Simulation summary

Q: What does DFT (r2SCAN) give for a neutral vacancy on the tantalum sublattice (site 1 of 2) in Ta<sub>3</sub>TiC<sub>4</sub> in Cmmm, #65 (32-atom cell, from the pure elements)?
A: The formation energy is 4.56 eV.

Task: estimate the PET-OMAD-S (machine-learned potential) result for a neutral boron interstitial defect in Zr<sub>2</sub>InC MAX phase in P6<sub>3</sub>/mmc, #194 (32-atom cell, from the pure elements).
Answer: formation energy 1.42 eV

Task: estimate the DFT (r2SCAN) result for neutral interstitial silicon in Pd<sub>2</sub>Pt<sub>2</sub>GeSi<sub>3</sub> in Pm, #6 (32-atom cell, from the pure elements) (remark: doubtful: it includes the strain energy of another functional's geometry).
Answer: formation energy 2.73 eV

Q: What does DFT-PBEsol give for a neutral vacancy on the silicon sublattice (next to 5 Si, 3 Ta and 2 W) in TaWSi<sub>4</sub> in Cmmm, #65 (36-atom cell, from the pure elements)?
A: The formation energy is 3.35 eV.

Q: What does DFT (r2SCAN) give for a neutral Sn interstitial in Sc2Au2SnGe in P-4m2 (24-atom cell, from the pure elements)?
A: The formation energy is 2.56 eV.

Task: estimate the PET-MAD-S 1.6 (machine-learned potential) result for a neutral vacancy on the sulfur sublattice in Hf<sub>2</sub>CS in R-3m, #166 (28-atom cell, from the pure elements).
Answer: formation energy 4.11 eV

Q: What does PET-OMat-S (machine-learned potential) give for a neutral tin-on-germanium antisite (6-fold site) in SnGe<sub>2</sub>SeTe<sub>2</sub> in P3m1, #156 (24-atom cell, from the pure elements)?
A: The formation energy is -0.36 eV.

Task: estimate the DFT-PBEsol result for a neutral vacancy on the palladium sublattice (6-fold site) in KPd<sub>2</sub>O<sub>3</sub> in R-3m, #166 (24-atom cell, from the pure elements).
Answer: formation energy 2.52 eV